* AlF$_{3}$, F primary knock-on atom (PKA), α-AlF$_{3}$, recoil atom with 2 Al neighbours, 176 atoms, 0 K, launched along [-0.81 -0.19 1 0.1] at 79° to the nearest bonded neighbour, passing 0.8 Å from the F atom 3.3 Å along the track, one 35.7 eV trajectory: r²SCAN molecular dynamics distance of the struck atom from its site (at 2.95 fs) 0.56 Å, distance of the struck atom from its site (at 4.14 fs) 0.78 Å, distance of the struck atom from its site (at 5.94 fs) 1.11 Å, distance of the struck atom from its site (at 9.07 fs) 1.64 Å, distance of the struck atom from its site (at 13.95 fs) 2.34 Å, distance of the struck atom from its site (at 20.49 fs) 2.75 Å
* InP (space group F-43m, No. 216), P primary knock-on atom (PKA), 144-atom simulation box at 0 K, one trajectory at recoil energy 17.2 eV, 4 bonded In neighbours, knock-on direction tilted approx. 3° from [110] and 33° from the direction towards one of them, P atom 4.2 Å forward along the recoil axis and 0.2 Å off it: r²SCAN molecular dynamics distance of the struck atom from its site (at 38.76 fs) 2.82 Å, distance of the struck atom from its site (at 57.2 fs) 3.86 Å, distance of the struck atom from its site (at 86.97 fs) 5.23 Å, distance of the struck atom from its site (at 131.93 fs) 6.08 Å, distance of the struck atom from its site (at 194.4 fs) 6.72 Å, distance of the struck atom from its site (at 293.54 fs) 6.70 Å
* GaP (space group F-43m, No. 216), Ga primary knock-on atom (PKA), PKA bonded to 4 P, 144-atom supercell, T = 0 K, recoil about 3° off [100] and 53° from the direction to a bonded neighbor, impact parameter 1.8 Å with the P atom 4.2 Å ahead, single trajectory at a PKA energy of 18.8 eV: r²SCAN molecular dynamics distance of the struck atom from its site (at 6.01 fs) 0.43 Å, distance of the struck atom from its site (at 7.61 fs) 0.54 Å, distance of the struck atom from its site (at 12.57 fs) 0.88 Å, distance of the struck atom from its site (at 17.82 fs) 1.21 Å, distance of the struck atom from its site (at 27.12 fs) 1.77 Å, distance of the struck atom from its site (at 38.94 fs) 2.44 Å
* BN (space group F-43m, No. 216), N primary knock-on atom (PKA), 184-atom simulation box at 0 K, individual trajectory at recoil energy 32.6 eV, 4 bonded B neighbours, impulse along [0.75 0.4 1] at 54° to the direction towards one of them, N atom 2.4 Å forward along the recoil axis and 0.9 Å off it: r²SCAN molecular dynamics distance of the struck atom from its site (at 27.35 fs) 2.73 Å, distance of the struck atom from its site (at 38.51 fs) 2.71 Å, distance of the struck atom from its site (at 58.91 fs) 2.09 Å, distance of the struck atom from its site (at 86.69 fs) 1.92 Å, distance of the struck atom from its site (at 130.15 fs) 2.34 Å
* GaSb (space group F-43m, No. 216), Ga primary knock-on atom (PKA), PKA bonded to 4 Sb, 144-atom supercell, T = 0 K, recoil about 3° off [-1-1-1] and 68° from the direction to a bonded neighbor, impact parameter 2.3 Å with the Sb atom 4.5 Å ahead, single trajectory at a PKA energy of 6.31 eV: r²SCAN molecular dynamics distance of the struck atom from its site (at 5.19 fs) 0.22 Å, distance of the struck atom from its site (at 7.91 fs) 0.33 Å, distance of the struck atom from its site (at 13.47 fs) 0.55 Å, distance of the struck atom from its site (at 19.22 fs) 0.77 Å, distance of the struck atom from its site (at 28.25 fs) 1.11 Å, distance of the struck atom from its site (at 41.08 fs) 1.55 Å
* SiO$_{2}$, O primary knock-on atom (PKA), α-quartz structure, PKA coordinated by 2 Si, 180-atom supercell, T = 0 K, recoil directed toward a bonded neighbor ~3° off that bond axis, 3° from the direction to a bonded atom and 71° from the c axis, impact parameter 0.1 Å to the Si atom 1.6 Å ahead, single trajectory at a PKA energy of 51.4 eV: r²SCAN molecular dynamics (remark: the pseudopotentials are a few % off in the closest collision) distance of the struck atom from its site (at 2.72 fs) 0.63 Å, distance of the struck atom from its site (at 3.69 fs) 0.75 Å, distance of the struck atom from its site (at 5.55 fs) 0.76 Å, distance of the struck atom from its site (at 8.31 fs) 0.57 Å, distance of the struck atom from its site (at 12.57 fs) 0.40 Å, distance of the struck atom from its site (at 18.77 fs) 0.69 Å
* Si$_{2}$N$_{2}$O, Si primary knock-on atom (PKA), sinoite-type, c < b < a setting, N_3O_1 site, 200-atom supercell, 0 K, PKA direction ~3° from [-100], 15° from a nearest-neighbour bond direction, impact parameter 0.2 Å to the Si atom 3.1 Å ahead, one run with a 27.1 eV PKA: r²SCAN molecular dynamics distance of the struck atom from its site (at 3.3 fs) 0.43 Å, distance of the struck atom from its site (at 4.98 fs) 0.60 Å, distance of the struck atom from its site (at 7.77 fs) 0.77 Å, distance of the struck atom from its site (at 11.31 fs) 0.89 Å, distance of the struck atom from its site (at 16.22 fs) 0.99 Å, distance of the struck atom from its site (at 24.4 fs) 1.10 Å